First-principles data

Q: What does r2SCAN give for half-Heusler BiPtSc?
A: The bulk modulus B_0 is 110 GPa.

Experimentally, InSb (F-43m) has a bulk modulus of 47 GPa (zincblende).
Task: estimate the r2SCAN+rVV10 result for zinc-blende InSb (F-43m).
Answer: bulk modulus B_0 46 GPa

Task: estimate the r2SCAN result for CuPtTe2 (P-3m1).
Answer: bulk modulus B_0 100 GPa

Q: What does r2SCAN give for VO2F (Cc)?
A: The bulk modulus B_0 is 32 GPa.

Q: What does r2SCAN+rVV10 give for orthorhombic potassium indium sulfide K₅InS₄ (Pbca)?
A: The bulk modulus B_0 is 14 GPa.

Q: What does r2SCAN+U give for rhombohedral AlGaCo₃Cu₅O₁₀ (R3m)?
A: The bulk modulus B_0 is 191 GPa.

Task: estimate the r2SCAN result for Sc3Fe (Cmcm).
Answer: bulk modulus B_0 61 GPa

Task: estimate the r2SCAN result for rhombohedral Al₆Ca₂SrBa₆O₁₈ (R3̄m).
Answer: bulk modulus B_0 100 GPa

Q: What does r2SCAN give for rhombohedral Pb₃Sb₄O₉ (R3)?
A: The bulk modulus B_0 is 23 GPa.

Q: What does r2SCAN give for monoclinic Al₂Ge₂O₇ (P2/m)?
A: The bulk modulus B_0 is 213 GPa.

Task: estimate the r2SCAN result for Zr3B3N (R-3m).
Answer: bulk modulus B_0 217 GPa

Task: estimate the r2SCAN+rVV10 result for orthorhombic hafnium molybdenum oxide HfMo₂O₈ (Pmn2₁).
Answer: bulk modulus B_0 63 GPa

Task: estimate the r2SCAN result for orthorhombic GeSi₃ (Pna2₁).
Answer: bulk modulus B_0 91 GPa

Q: What does PBEsol give for hexagonal Ti₆Si₂N (P6̄2m)?
A: The bulk modulus B_0 is 171 GPa.

Q: What does r2SCAN give for monoclinic Ru₄ThAs₁₀P₂ (C2/m)?
A: The bulk modulus B_0 is 145 GPa.

Task: estimate the r2SCAN result for monoclinic AlCdSiAs₃ (Cc).
Answer: bulk modulus B_0 70 GPa

Q: What does r2SCAN give for monoclinic Cs₃ScB₂O₆ (P2₁/c)?
A: The bulk modulus B_0 is 24 GPa.

Q: What does r2SCAN+rVV10 give for tetragonal lithium gold gallium telluride LiAuGa₂Te₄ (I4̄2m)?
A: The bulk modulus B_0 is 43 GPa.

Q: What does r2SCAN+D4 give for rhombohedral W₂Si₃As₃SeS₃ (R3)?
A: The bulk modulus B_0 is 41 GPa.

Task: estimate the r2SCAN result for ZrBr2 (P63/mmc).
Answer: bulk modulus B_0 24 GPa

Q: What does r2SCAN give for tetragonal titanium niobium nitride Ti₄NbN₄ (I4/m)?
A: The bulk modulus B_0 is 264 GPa.

Task: estimate the r2SCAN result for orthorhombic Ni₃K₆Sb₂P₄ (Cmcm).
Answer: bulk modulus B_0 23 GPa

Q: What does r2SCAN give for hexagonal bismuth hafnium sulfide BiHf₄S₃ (P6̄m2)?
A: The bulk modulus B_0 is 139 GPa.

Task: estimate the r2SCAN+rVV10 result for Al5Se8 (F-43m).
Answer: bulk modulus B_0 61 GPa